Calculated properties

Crystal & Symmetry & Theory & Lowest optical phonon at the zone centre (negative if imaginary) [cm⁻¹] \\
\hline
monoclinic Sr$_2$PdGe$_2$ & C2/m & SevenNet-l3i5 (machine-learned potential) & 37.01 \\
tetragonal TaNb$_4$CN$_4$ & I4mm & SevenNet-l3i5 (machine-learned potential) & 64.21 \\
tetragonal Ta$_5$Mn$_4$Fe & P4/mmm & PET-OMat-S (machine-learned potential) & 51.99 \\
TaIrRh & P63/mmc & PET-OMAD-S (machine-learned potential) & 97.92 \\
monoclinic CaOCl & C2/m & MACE-MPA-0+D3(BJ) (machine-learned potential) & 105.9 \\
Sc4SiTe3 & I4/mmm & DFT-PBEsol & 50.32 \\
tetragonal Pd$_3$Cu$_2$ & P4/mmm & SevenNet-0 (machine-learned potential) & 49.49 \\
Y5RuCu4 & P4/mmm & PET-OMAD-S (machine-learned potential) & 43.58 \\